DFT results

When the reaction AlFCl(g) + e⁻ → AlCl⁺(g) + F⁻(g) + e⁻ is calculated with CCSD(T)//ωB97X-D3(BJ) (remark: not checked against measurements), the thermochemical threshold at 0 K is 10.54 eV. We ran B2GP-PLYP-D3(BJ)//ωB97X-D3(BJ) on the gas-phase dissociative electron attachment e⁻ + Zr(NEtMe) → Zr⁻ + NEtMe (remark: not checked against measurements; a ground state's spin is unsure; an atom's spin-orbit lowering may be too small) and found that its thermochemical threshold at 0 K is 3.31 eV. We ran ωB97M-V//ωB97X-D3(BJ) on the gas-phase dissociative ionization e⁻ + La(vinyl)Cl2 → LaCl2 + C2H3⁺ + 2 e⁻ (remark: not checked against measurements) and found that its thermochemical threshold at 0 K is 12.00 eV. When the gas-phase dissociative ionization e⁻ + GaMeCl2 → GaMeCl + Cl⁺ + 2 e⁻ is calculated with CCSD(T)//ωB97X-D3(BJ) (remark: not checked against measurements), the thermochemical threshold at 0 K is 17.31 eV. We ran r2SCAN-D4//ωB97X-D3(BJ) on the gas-phase dissociative electron attachment e⁻ + ZrF4 → ZrF3⁻ + F (remark: not checked against measurements) and found that its thermochemical threshold at 0 K is 5.88 eV. We ran B2GP-PLYP-D3(BJ)//ωB97X-D3(BJ) on the reaction HfOF(g) + e⁻ → HfO⁺(g) + F⁻(g) + e⁻ (remark: not checked against measurements) and found that its thermochemical threshold at 0 K is 10.20 eV. When the gas-phase dissociative electron attachment e⁻ + HfCpF → HfCp⁻ + F is calculated with B2GP-PLYP-D3(BJ)//ωB97X-D3(BJ) (remark: not checked against measurements; spin-contaminated), the thermochemical threshold at 0 K is 6.66 eV. We ran CCSD(T)//ωB97X-D3(BJ) on the gas-phase dissociative ionization e⁻ + SnI → Sn⁺ + I + 2 e⁻ (remark: not checked against measurements) and found that its thermochemical threshold at 0 K is 9.80 eV. We ran ωB97M-V//ωB97X-D3(BJ) on the reaction AsCl3(g) + e⁻ → AsCl2⁺(g) + Cl⁻(g) + e⁻ (remark: not checked against measurements) and found that its thermochemical threshold at 0 K is 8.17 eV. We ran PBE0-D3(BJ)//ωB97X-D3(BJ) on the gas-phase dissociative electron attachment e⁻ + CH2NMe2 → NMe2 + CH2⁻ (parent molecule: dimethylaminomethyl radical) (remark: not checked against measurements) and found that its thermochemical threshold at 0 K is 3.52 eV. We ran CCSD(T)//ωB97X-D3(BJ) on the gas-phase ion-pair formation e⁻ + TiF(NH3) → Ti(NH3)⁺ + F⁻ + e⁻ (remark: not checked against measurements; a ground state's spin is unsure) and found that its thermochemical threshold at 0 K is 8.13 eV. When dissociative electron ionisation of an isolated TiCl4(PH3) molecule giving neutral TiCl3(PH3), Cl⁺ and 2 outgoing electrons is calculated with ωB97M-V//ωB97X-D3(BJ) (remark: not checked against measurements), the thermochemical threshold at 0 K is 16.04 eV. We ran B2GP-PLYP-D3(BJ)//ωB97X-D3(BJ) on the gas-phase ion-pair formation e⁻ + Mo(NtBu)(OH) → Mo(NtBu)⁺ + OH⁻ + e⁻ (remark: not checked against measurements; spin-contaminated) and found that its thermochemical threshold at 0 K is 9.39 eV. When the gas-phase electron-impact dissociative ionization Ag(PF3) + e⁻ → PF3⁺ + Ag + 2e⁻ is calculated with PBE0-D3(BJ)//ωB97X-D3(BJ) (remark: not checked against measurements), the thermochemical threshold at 0 K is 11.31 eV. When the gas-phase dissociative electron attachment e⁻ + Hnacnac → CH3NC(CH3)CHC(CH3)NH⁻ + CH3 (parent molecule: N,N'-dimethyl-2,4-pentanediimine (enamine)) is calculated with ωB97M-V//ωB97X-D3(BJ) (remark: not checked against measurements), the thermochemical threshold at 0 K is 1.29 eV. When the gas-phase dissociative electron attachment e⁻ + BCl3(OMe2) → BCl2(OMe2) + Cl⁻ is calculated with PBE0-D3(BJ)//ωB97X-D3(BJ) (remark: not checked against measurements), the thermochemical threshold at 0 K is 1.31 eV.